Calculated properties

crystal & symmetry & theory & formation energy from the elements [eV per atom] \\
\hline
gold(III) sulfide & Fdd2, no. 43 & SevenNet-0 (machine-learned potential) & 0.05 \\